{"formula": "Si vacancy near the interface of pseudomorphic Si on Si0.75Ge0.25(001)", "case": "7.4 Å into the Si from interface 1, at a site bonded to 4 Si", "xc": "r2SCAN meta-GGA", "remark": "one site in one model; the same calculation in HSE06 missed its lab check", "ε(0/-1) − E_VBM, Si0.75Ge0.25 [eV]": 0.34}
{"formula": "near-interfacial germanium vacancy in a SiO2/Si0.75Ge0.25 heterostructure ((110) orientation, Si0.75Ge0.25 strained to match Si)", "case": "2.8 Å into the Si0.75Ge0.25 from interface 1, at a site bonded to 4 Si", "xc": "HISS", "remark": "one site in one model; the defect moves or rebonds away from this site; its rebonding leaves an atom further out short of a bond; not converged with the cell's size; the same calculation in HSE06 missed its lab check", "ε(-1/-3) − E_VBM, Si0.75Ge0.25 [eV]": 1.09}